GeN6Si2Zn3 (#12) by DFT (LDA) (remark: doubtful: it includes the strain energy of another functional's geometry) -> E_mix (ref. ZnSiN2 and ZnGeN2, both R-3m) 10.50 meV atom⁻¹